Computed values

DFT-r2SCAN gives a-C₀.₅H₀.₅ (2.050 g/cc) (remark: a learned potential made the glass) a static dielectric constant of 4.77.

DFT-r2SCAN gives a-TiO₂-ZrO₂-La₂O₃ (molar ratio 44.4:38.6:17) (remark: a learned potential made the glass) a static dielectric constant of 23.9.

DFT-r2SCAN gives amorphous La37Si33Al30 oxide (remark: a learned potential made the glass) a static dielectric constant of 12.1.

DFT-r2SCAN gives amorphous La50Ba38Nb12 oxide (remark: a learned potential made the glass) a static dielectric constant of 20.1.

DFT-r2SCAN predicts that a-TiO₂-GeO₂-Ta₂O₅ (molar ratio 44.4:38.6:17) (remark: a learned potential made the glass) has a static dielectric constant of 15.1.

DFT-r2SCAN gives amorphous Al70Si25Zr5 oxide (remark: a learned potential made the glass) a static dielectric constant of 7.01.

DFT-r2SCAN predicts that amorphous In72Ga18Zn10 oxide (remark: a learned potential made the glass) has a static dielectric constant of 15.5.

DFT-r2SCAN predicts that a-Al₂O₃-HfO₂-TiO₂ (molar ratio 26.6:53.2:20.3) (remark: a learned potential made the glass) has a static dielectric constant of 15.3.

DFT-r2SCAN predicts that a-Ta₂O₅-PbO (molar ratio 66.7:33.3) (remark: a learned potential made the glass) has a static dielectric constant of 21.1.

DFT-r2SCAN gives a-Si₀.₈₁Ca₀.₁₉O₀.₃N₁.₀₁ (remark: a learned potential made the glass) a static dielectric constant of 9.67.

DFT-r2SCAN predicts that a-Si₀.₇₆Al₀.₂₄O₁.₃₉N₀.₃₃ (remark: a learned potential made the glass) has a static dielectric constant of 5.56.

DFT-r2SCAN gives a-Al₂O₃-SiO₂ (molar ratio 60:40) (remark: a learned potential made the glass) a static dielectric constant of 7.87.

DFT-r2SCAN predicts that amorphous Sn77Ga14Hf9 oxide (remark: a learned potential made the glass) has a static dielectric constant of 15.7.

DFT-r2SCAN gives amorphous La89Hf11 oxide (remark: a learned potential made the glass) a static dielectric constant of 26.2.

DFT-r2SCAN gives a-Te₇₆Si₂₄ (remark: a learned potential made the glass) a static dielectric constant of 13.4.

DFT-r2SCAN predicts that a-Si₀.₈₁Mg₀.₁₉O₁.₅₈N₀.₁₆ (remark: a learned potential made the glass) has a static dielectric constant of 5.64.

DFT-r2SCAN predicts that a-HfO₂-Ta₂O₅-GeO₂ (molar ratio 50.3:22.7:27) (remark: a learned potential made the glass) has a static dielectric constant of 15.7.

DFT-r2SCAN gives a-SiO₂-B₂O₃-Al₂O₃ (molar ratio 66.7:17.3:16) (remark: a learned potential made the glass) a static dielectric constant of 4.50.

DFT-r2SCAN predicts that a-TiO₂-HfO₂-ZrO₂-Al₂O₃ (molar ratio 60.8:25.8:10.3:3.1) (remark: a learned potential made the glass) has a static dielectric constant of 26.7.

DFT-r2SCAN predicts that a-Si₀.₆₃Al₀.₂₃Zr₀.₁₄O₁.₁₁N₀.₅₂ (remark: a learned potential made the glass) has a static dielectric constant of 8.20.

DFT-r2SCAN gives a-ZrO₂-Al₂O₃ (molar ratio 87:13) (remark: a learned potential made the glass) a static dielectric constant of 19.8.

DFT-r2SCAN predicts that amorphous Ge36Si14Se50 (remark: a learned potential made the glass) has a static dielectric constant of 14.9.

DFT-r2SCAN gives amorphous Si64H27N9 at 2.093 g/cm³ (remark: a learned potential made the glass) a static dielectric constant of 11.6.

DFT-r2SCAN gives a-ZnO-GeO₂-In₂O₃-SnO₂ (molar ratio 50.3:26.2:9.3:14.2) (remark: a learned potential made the glass) a static dielectric constant of 12.9.

DFT-r2SCAN predicts that a-SnO₂-Al₂O₃-SiO₂-ZrO₂ (molar ratio 71.9:12.4:10.1:5.6) (remark: a learned potential made the glass) has a static dielectric constant of 13.3.

DFT-r2SCAN gives amorphous Ge24Se55Te21 (remark: a learned potential made the glass) a static dielectric constant of 10.7.

DFT-r2SCAN gives a-TiO₂-HfO₂-ZrO₂ (molar ratio 47:30:23) (remark: a learned potential made the glass) a static dielectric constant of 25.2.

DFT-r2SCAN gives a-Te₄₀Si₃₇Ge₂₃ (remark: a learned potential made the glass) a static dielectric constant of 15.8.

DFT-r2SCAN predicts that a-SnO₂-ZnO-HfO₂ (molar ratio 54:35:11) (remark: a learned potential made the glass) has a static dielectric constant of 15.7.

DFT-r2SCAN gives a-In₂O₃-SnO₂-SiO₂ (molar ratio 40.8:50.7:8.5) (remark: a learned potential made the glass) a static dielectric constant of 15.0.

DFT-r2SCAN predicts that a-Si₃₆Se₃₆As₂₈ (remark: a learned potential made the glass) has a static dielectric constant of 8.78.

DFT-r2SCAN gives a-As₂₈Se₂₈Si₂₅S₁₉ (remark: a learned potential made the glass) a static dielectric constant of 7.48.